Computed values

bare Rh(111) surface, ordered monolayer of the thiol C12H23F3S (R-SH → RS* + ½ H2, R = 12,12,12-trifluorododecyl) / rev-vdW-DF2 (remark: this kind of calculation missed its lab check) / optimal packing density among 3.22, 4.02 and 4.6 (lowest energy per molecule) 4.02 molecules/nm²
unmodified ZrO₂(-111) in the monoclinic phase, ordered monolayer of the thiol C6H5F9S (R-SH → RS* + H*, R = 1H,1H,2H,2H-perfluorohexyl, H* on a surface anion) / BEEF-vdW on rev-vdW-DF2 geometries (remark: this kind of calculation missed its lab check; at one density or more, protons moved, so the layer isn't quite the equation's product) / molecular surface concentration (2.25 or 3.38, whichever has the lower energy per molecule) 2.25 molecules/nm²
bare Ni(111) surface, ordered monolayer of the phosphonic acid C12H27O3P (R-PO(OH)2 → RPO3* + H2, R = dodecyl) / BEEF-vdW on rev-vdW-DF2 geometries (remark: this kind of calculation missed its lab check) / optimal packing density among 3.21, 3.85 and 4.81 (lowest energy per molecule) 3.21 molecules/nm²
pristine RuAl(110), ordered monolayer of C6H6O (R-OH → RO* + ½ H2, R = phenyl) / BEEF-vdW on rev-vdW-DF2 geometries (remark: this kind of calculation missed its lab check; r2SCAN+rVV10's magnetism here may be an artefact; at one density or more, a ring has leant over, and binds through its carbons) / molecular surface concentration (3.19 or 3.99, whichever has the lower energy per molecule) 3.19 molecules/nm²
pristine AlN(10-10), ordered monolayer of the thiol C12H10S (R-SH → RS* + H*, R = biphenyl-4-yl, H* on a surface anion) / BEEF-vdW on rev-vdW-DF2 geometries (remark: this kind of calculation missed its lab check) / optimal packing density among 2.59, 3.24 and 4.32 (lowest energy per molecule) 3.24 molecules/nm²
clean (101) facet of anatase-phase TiO₂, ordered monolayer of the carboxylic acid C12H22O2 (R-COOH → RCOO* + H*, R = undec-10-enyl, H* on a surface anion) / r2SCAN+rVV10 on rev-vdW-DF2 geometries (remark: this kind of calculation missed its lab check) / optimal packing density among 2.58, 3.45 and 5.17 (lowest energy per molecule) 3.45 molecules/nm²
hydroxylated α-Al2O3(0001), with 15.3 bridging OH per nm², ordered monolayer of the aminosilane C10H16F9NSi (O-H* + R-SiMe2(NMe2) → O-SiMe2R* + HNMe2, R = 1H,1H,2H,2H-perfluorohexyl) / rev-vdW-DF2 (remark: this kind of calculation missed its lab check) / optimal packing density among 2.04, 2.56 and 3.41 (lowest energy per molecule) 2.04 molecules/nm²
rutile GeO₂, clean (110) surface, ordered monolayer of the sulfonic acid C12H26O3S (R-SO3H → RSO3* + H*, R = dodecyl, H* on a surface anion) / BEEF-vdW on rev-vdW-DF2 geometries (remark: this kind of calculation missed its lab check; sensitive to the slab's thickness; at one density or more, not every molecule is bonded to the surface) / optimal packing density among 2.8, 3.74 and 4.2 (lowest energy per molecule) 2.80 molecules/nm²
bare Ag(111) surface, ordered monolayer of the phosphonic acid C12H11O3P (R-PO(OH)2 → RPO3H* + ½ H2, R = biphenyl-4-yl) / optB88-vdW on rev-vdW-DF2 geometries (remark: this kind of calculation missed its lab check) / optimal packing density among 3.47, 3.97 and 4.63 (lowest energy per molecule) 4.63 molecules/nm²
bare Co(0001) surface, ordered monolayer of the alkyne C12H5F17 (R-C≡CH → RCC* + ½ H2, R = 1H,1H,2H,2H-perfluorodecyl) / BEEF-vdW on rev-vdW-DF2 geometries (remark: this kind of calculation missed its lab check) / optimal packing density among 2.72, 3.17 and 3.81 (lowest energy per molecule) 2.72 molecules/nm²
pristine NiAl(110), ordered monolayer of the amine C18H39N (R-NH2 → RNH2*, R = octadecyl) / optB88-vdW on rev-vdW-DF2 geometries (remark: this kind of calculation missed its lab check) / molecular surface concentration (3.46 or 4.33, whichever has the lower energy per molecule) 4.33 molecules/nm²
fully OH-capped 4H-SiC(0001) surface, one OH per topmost Si, ordered monolayer of the aminosilane C15H35NSi (O-H* + R-SiMe2(NMe2) → O-SiMe2R* + HNMe2, R = undecyl) / r2SCAN+rVV10 on rev-vdW-DF2 geometries (remark: this kind of calculation missed its lab check; on the hexagonally stacked one of this polytype's two terraces; at one density or more, the reference surface relaxed to a lower form) / optimal packing density among 2.04, 2.44 and 3.05 (lowest energy per molecule) 2.04 molecules/nm²
bare Al(111) surface, ordered monolayer of the sulfonic acid C8H18O3S (R-SO3H → RSO3* + ½ H2, R = octyl) / optB88-vdW on rev-vdW-DF2 geometries (remark: this kind of calculation missed its lab check) / optimal packing density among 3.63, 4.15 and 4.84 (lowest energy per molecule) 4.15 molecules/nm²
clean β-Ga₂O₃(010) slab, ordered monolayer of C6H6O (R-OH → RO* + H*, R = phenyl, H* on a surface anion) / optB88-vdW on rev-vdW-DF2 geometries (remark: this kind of calculation missed its lab check; at one density or more, includes a rearrangement of the surface) / optimal packing density among 1.46, 2.91 and 4.37 (lowest energy per molecule) 1.46 molecules/nm²
bare Ir(111) surface, ordered monolayer of the phosphonic acid C11H23O3P (R-PO(OH)2 → RPO3H* + ½ H2, R = undec-10-enyl) / r2SCAN+rVV10 on rev-vdW-DF2 geometries (remark: this kind of calculation missed its lab check) / optimal packing density among 3.93, 4.49 and 5.24 (lowest energy per molecule) 4.49 molecules/nm²
bare Pt(111) surface, ordered monolayer of the thiol C10H5F17S (R-SH → RS* + ½ H2, R = 1H,1H,2H,2H-perfluorodecyl) / r2SCAN+rVV10 on rev-vdW-DF2 geometries (remark: this kind of calculation missed its lab check) / optimal packing density among 2.5, 3 and 3.75 (lowest energy per molecule) 2.50 molecules/nm²
bare tetragonal SrTiO3(001), SrO-ended, ordered monolayer of the carboxylic acid C5H10O2 (R-COOH → RCOO* + H*, R = butyl, H* on a surface anion) / BEEF-vdW on rev-vdW-DF2 geometries (remark: this kind of calculation missed its lab check) / molecular surface concentration (3.3 or 4.95, whichever has the lower energy per molecule) 3.30 molecules/nm²
rutile SnO₂, clean (110) surface, ordered monolayer of the amine C12H27N (R-NH2 → RNH2*, R = dodecyl) / r2SCAN+rVV10 on rev-vdW-DF2 geometries (remark: this kind of calculation missed its lab check; sensitive to the slab's thickness; at one density or more, not every molecule is bonded to the surface) / optimal packing density among 2.33, 3.11 and 4.66 (lowest energy per molecule) 2.33 molecules/nm²
bare Ti(0001) surface, ordered monolayer of the thiol C18H38S (R-SH → RS* + ½ H2, R = octadecyl) / optB88-vdW on rev-vdW-DF2 geometries (remark: this kind of calculation missed its lab check; r2SCAN+rVV10's magnetism here may be an artefact; at one density or more, without spin, though the layer may be magnetic) / optimal packing density among 3.85, 4.49 and 5.39 (lowest energy per molecule) 3.85 molecules/nm²
bare Ta(110) surface, ordered monolayer of the alcohol C10H5F17O (R-OH → RO* + ½ H2, R = 1H,1H,2H,2H-perfluorodecyl) / BEEF-vdW on rev-vdW-DF2 geometries (remark: this kind of calculation missed its lab check) / optimal packing density among 2.61, 3.26 and 3.72 (lowest energy per molecule) 3.26 molecules/nm²
bare Cu(110) surface, ordered monolayer of the thiol C12H26S (R-SH → RS* + ½ H2, R = dodecyl) / optB88-vdW on rev-vdW-DF2 geometries (remark: this kind of calculation missed its lab check; without the metal adatoms that real thiolates bind) / optimal packing density among 3.72, 4.46 and 5.58 (lowest energy per molecule) 5.58 molecules/nm²
bare RuO2(110), ordered monolayer of the sulfonic acid C8H18O3S (R-SO3H → RSO3* + H*, R = octyl, H* on a surface anion) / optB88-vdW on rev-vdW-DF2 geometries (remark: this kind of calculation missed its lab check; r2SCAN+rVV10's magnetism here may be an artefact; at one density or more, not every molecule is bonded to the surface; at one density or more, protons moved, so the layer isn't quite the equation's product; at one density or more, without spin, though the layer may be magnetic) / optimal packing density among 2.55, 3.4 and 5.1 (lowest energy per molecule) 2.55 molecules/nm²